| formula | symmetry | functional | result |
|---|---|---|---|
| Zn2RuZr3 | P4/mmm, tetragonal | DFT-r2SCAN | closest Zr–Ru contact distance 2.83 Å; closest Zr–Zn contact distance 2.87 Å |
| TaEuNaKO5 | P4/nmm, tetragonal | DFT-r2SCAN | occupation n_3p per K atom 6.0; VBM-referenced center of mass of the occupied K 3p partial DOS -12.92 eV; occupation n_5d per Eu atom 1.1; VBM-referenced center of mass of the occupied Eu 5d partial DOS -2.94 eV; occupation n_4f per Eu atom 6.2; VBM-referenced center of mass of the occupied Eu 4f partial DOS -0.75 eV |
| Pt2FrTe3 | R-3m, rhombohedral | r2SCAN+rVV10 | occupation n_5d per Pt atom 9.0; VBM-referenced center of mass of the occupied Pt 5d partial DOS -2.85 eV; occupation n_5s per Te atom 1.8; VBM-referenced center of mass of the occupied Te 5s partial DOS -11.32 eV; occupation n_5p per Te atom 4.3; VBM-referenced center of mass of the occupied Te 5p partial DOS -2.86 eV |
| Ni2Fe7 | P-3m1, trigonal | DFT-r2SCAN | incompressibility 186 GPa |
| RbIn3Cr2O14H6 | R-3m, rhombohedral | DFT-HSE06 | calculated direct band gap 4.11 eV; calculated band gap with SOC 4.08 eV |
| CeLiCl5 | C2/c, monoclinic | r2SCAN+rVV10 | hole mass along an axis tilted 2° from [101] 5.6 m0; effective mass of holes in the [10−1] direction 7.1 m0; hole effective mass along the b axis 10 m0 |
| CrBiO4 | Cmcm, orthorhombic | r2SCAN+U shifted to the HSE06 gap | RI (long-wavelength limit) 2.22; high-frequency dielectric constant 4.95; refractive index n (λ = 589 nm) 2.34; double refraction at long wavelengths 0.213; refractive-index anisotropy at 589 nm 0.250; lowest photon energy with direct absorption coefficient α_dir ≥ 1 μm⁻¹ 2.42 eV |
| Pd2CuRb3F9 | C2/m, monoclinic | r2SCAN shifted to the HSE06 gap | n (λ = 589 nm, E at 32° to a) 1.89; n (E ∥ b, λ = 589 nm) 1.96; index of refraction at 589 nm for light polarized 35° from the c-axis 1.97 |
| Pt2Ta3Ti3 | R32, rhombohedral | DFT-r2SCAN | intensity reflection coefficient at 450 nm 62 %; intensity reflection coefficient at 550 nm 70 %; intensity reflection coefficient at 633 nm 66 %; intensity reflection coefficient at 650 nm 67 % |
| Sn2PdMg | Cmcm, orthorhombic | DFT-r2SCAN | ratio of absorption cross-section to particle volume for a small sphere suspended in water at wavelengths of 400 to 700 nm 13 μm²/μm³; ratio of absorption cross-section to particle volume for a small sphere suspended in water at wavelengths of 700 to 1350 nm 4.1 μm²/μm³ |
| AlFe6Si5 | Immm, orthorhombic | DFT-r2SCAN | Al-site Vzz 0.09 ×10²¹ V/m²; asymmetry parameter of the electric field gradient at Al 0.37; magnitude of the Al quadrupole coupling constant 0.336 MHz; position of the highest-frequency peak in the aluminum NQR spectrum 0.098 MHz |
| NbRh | Amm2 | DFT-r2SCAN | PDOS(EF) of niobium 4d orbitals per eV per atom of Nb 0.75; PDOS(EF) of rhodium 4d orbitals per eV per atom of Rh 0.31 |
| Au3Ca3Si | C2/m, monoclinic | DFT-r2SCAN | Bader partial charge averaged over Ca sites 1.41 e; Bader partial charge averaged over Au sites -1.40 e; Bader partial charge averaged over Si sites -0.03 e |
| MoGaF6 | R-3, rhombohedral | r2SCAN+U shifted to the HSE06 gap | RI (long-wavelength limit) 1.56; high-frequency dielectric constant 2.45; refractive index n (λ = 589 nm) 1.58; double refraction at long wavelengths 0.004; refractive-index anisotropy at 589 nm 0.005; Abbe number (νd) 60 |
| CsTa(PO4)2 | C2/m | DFT-r2SCAN | D_calc 4.12 g/cm³ |
| Au10Cu2Sr | Fmmm, orthorhombic | DFT-r2SCAN | Bader partial charge averaged over Sr sites 1.50 e; Bader partial charge averaged over Cu sites 0.33 e; Bader partial charge averaged over Au sites -0.22 e |
| NiZnGa4 | I4/mcm | DFT-r2SCAN | spectral width of the indefinite-permittivity range 0.00 eV; absorptive part ε2 of the interband dielectric function averaged from 800 to 2500 nm 54 |
| Fe2Ba2Si2C | C2/m, monoclinic | DFT-r2SCAN | closest Fe–C contact distance 1.79 Å; closest Fe–Si contact distance 2.32 Å; closest Ba–C contact distance 2.96 Å |
| C10H12ClNO3 | P2_1, monoclinic | r2SCAN+rVV10 | conduction-band effective mass 4.70 m0 |
| C26H39Cl2N2O4Sc | C2, monoclinic | r2SCAN+rVV10 | heat of formation -0.29 eV per atom |
| NaSbF4 | P21/c | r2SCAN+rVV10 | ratio of bulk to shear moduli (K/G) 2.07; speed of longitudinal sound waves 2.89 km s⁻¹; shear-wave speed cs 1.57 km s⁻¹; Debye velocity 1.75 km s⁻¹; Debye temperature 213 K; κph,min 0.56 W/mK |
| Au3CuSr2As4 | P-4m2, tetragonal | DFT-r2SCAN | ratio of absorption cross-section to particle volume for a small sphere suspended in water at wavelengths of 400 to 700 nm 16 μm²/μm³; ratio of absorption cross-section to particle volume for a small sphere suspended in water at wavelengths of 700 to 1350 nm 8.5 μm²/μm³ |
| ZnPb2Cl6 | C2/c, monoclinic | r2SCAN+rVV10 | Pb-site Vzz 10.3 ×10²¹ V/m²; asymmetry parameter of the electric field gradient at Pb 0.92; Zn-site Vzz -5.40 ×10²¹ V/m²; asymmetry parameter of the electric field gradient at Zn 0.55; magnitude of the Zn quadrupole coupling constant 15.9 MHz; position of the highest-frequency peak in the zinc NQR spectrum 4.54 MHz |
| C8H7N3 | P2_1/c, monoclinic | r2SCAN+rVV10 | occupation n_2p per C atom 2.8; VBM-referenced center of mass of the occupied C 2p partial DOS -4.54 eV; occupation n_1s per H atom 0.7; VBM-referenced center of mass of the occupied H 1s partial DOS -6.01 eV; occupation n_2p per N atom 3.4; VBM-referenced center of mass of the occupied N 2p partial DOS -3.93 eV |